cubic TmTl(110)/tetragonal La2O2Te(103) junction / r2SCAN+rVV10 / shortest distance across: 2.12 Å / interface dipole: 1.21 eV